Simulation summary

r2SCAN predicts that CaZrAu2Ga2 (space group No. 187) has a nearest-neighbour bond length d(Au–Ga) of 2.57 Å, a nearest-neighbour bond length d(Zr–Ga) of 2.92 Å and a nearest-neighbour bond length d(Ca–Au) of 3.24 Å.
r2SCAN+rVV10 predicts that Sr8PN2 (space group C2/m) has a nearest-neighbour bond length d(Sr–N) of 2.35 Å and a nearest-neighbour bond length d(Sr–P) of 2.98 Å.
r2SCAN gives SmNiGe (space group No. 62) a nearest-neighbour bond length d(Ni–Ge) of 2.47 Å and a nearest-neighbour bond length d(Sm–Ni) of 2.93 Å.
r2SCAN+rVV10 predicts that Fr2NaNpCl6 (space group No. 225) has a nearest-neighbour bond length d(Na–Cl) of 2.71 Å, a nearest-neighbour bond length d(Np–Cl) of 2.72 Å and a nearest-neighbour bond length d(Fr–Cl) of 3.84 Å.
r2SCAN gives Na2P3 (space group Fmmm) a distance between nearest phosphorus atoms of 2.16 Å and a nearest-neighbour bond length d(Na–P) of 3.07 Å.
r2SCAN+rVV10 predicts that AuGe3Te4 (space group Imm2) has a nearest-neighbour bond length d(Ge–Te) of 2.78 Å and a nearest-neighbour bond length d(Au–Te) of 2.91 Å.
r2SCAN gives LaNiSi (space group No. 198) a nearest-neighbour bond length d(Ni–Si) of 2.25 Å and a nearest-neighbour bond length d(La–Ni) of 3.01 Å.
r2SCAN gives TmBe13 (space group Fm-3c) a distance between nearest beryllium atoms of 2.13 Å and a nearest-neighbour bond length d(Tm–Be) of 2.98 Å.